Calculated properties

formula, space group, functional, remark, magnetization M [μB/atom]
Bi2PtO6, No. 193, r2SCAN+rVV10, -, 0.0
CsLiMgH4, No. 11, DFT (r2SCAN), -, 0.0
TiTa3N6, No. 193, DFT (r2SCAN), the magnetic order is undecided, 0.1
Na3Zr2ClO6, Cm, DFT (r2SCAN), -, 0.0